| Compound | Case | Method | Remark | XPS chemical shift ΔE$_b$ of the Zn 2p level relative to its mean in the defect-free film [eV] |
|---|---|---|---|---|
| melt-quenched amorphous InGaZnO$_4$ (quench rate 270 K/ps) | Zn atom (neighbours O at 1.92, 1.98 and 2.00 Å; H at 1.70 Å; nearest metal Zn at 2.82 Å; 1.7 Å from the defect) at interstitial H (charge -1; as H on metal; nearest metals Zn at 1.7 Å, In at 1.8 Å, Ga at 2.5 Å, Zn at 3.3 Å and Zn at 3.3 Å) | LAK ΔSCF on r²SCAN geometries | not checked against measurements; a learned potential made the glass; usually not the lowest form at this charge; without the cell's charged background, about 0.2 eV higher per unit of positive charge | 0.23 |